## In<sub>5</sub>Sn (R32, no. 155)
BEEF-vdW results
remark: doubtful: it includes the strain energy of another functional's geometry
energy of formation: 0.06 eV per atom

## Co<sub>4</sub>Ir<sub>8</sub>Mo<sub>3</sub>Ta (Cm, no. 8)
r2SCAN results
density: 17.12 g/cm³
mean distance to the nearest neighbour: 2.608 Å
lattice constant a: 10.80 Å
lattice constant b: 8.626 Å
lattice constant c: 5.377 Å
β of the conventional cell: 119.8 °

## CuNiTi<sub>4</sub> (P4/mmm, no. 123)
MS-PBEl results
density of states within about 0.4 eV of the Fermi level: 0.746 states/eV per atom

## SrHfPt (P4/nmm), (100) surface, 11.7 Å film
MS0 results
density of states within about 0.2 eV of the Fermi level: 1.160 states/eV per atom

## AlAsBaO<sub>8</sub>P (P3m1, no. 156)
r2SCAN results
remark: doubtful: two programs disagree under PBEsol
mean distance from As to its 4 nearest neighbours: 1.665 Å

## cobalt phosphosulphide (CoPS) (P2<sub>1</sub>/c, no. 14)
HISS results
theoretical smallest direct gap: 2.321 eV

## CoNi<sub>2</sub>Si<sub>4</sub>Ti<sub>2</sub> (P-3m1, no. 164), Si<sub>Ni</sub><sup>0</sup>, 36-site supercell
HSE06 results
density of states within about 0.4 eV of the Fermi level: 0.183 states/eV per atom

## Ga2Al2P3Sb (Pm), B substituting for Ga (next to 3 P and 1 Sb), 1 in 8
PBEsol+D3(BJ) results
remark: doubtful: it includes the strain energy of another functional's geometry
substitution energy: 1.00 eV

## GeSb4Se7 (P-3m1)
M06-2X results
remark: doubtful
theoretical widest gap near the Fermi level: 2.356 eV
theoretical gap between filled and empty levels: 2.356 eV

## Au<sub>2</sub>Ca<sub>3</sub>Ga<sub>7</sub> (C2/m, no. 12), Ga<sub>Au</sub><sup>0</sup>, 36-site supercell
r2SCAN results
density of states within about 0.4 eV of the Fermi level: 0.316 states/eV per atom

## ScAlO3 perovskite (Pnma), Li substituting for Sc, 1 in 8
TM results
remark: doubtful: it includes the strain energy of another functional's geometry
substitution energy: 8.03 eV

## Ge<sub>5</sub>Si<sub>8</sub>Sn<sub>3</sub> (P3m1, no. 156), V<sub>Ge</sub><sup>0</sup> (site 5 of 5), 64-site supercell
r2SCAN results
remark: doubtful: the moment doesn't fit the electron count, so bands are partly filled on this k-mesh
net spin moment of the cell: 0.667 μB
largest spin moment on one atom: 0.197 μB